| compound | space group | method | enthalpy of formation [eV atom⁻¹] |
|---|---|---|---|
| BBe<sub>2</sub>LiO<sub>4</sub> | I-42m, No. 121 | r²SCAN | -2.7 |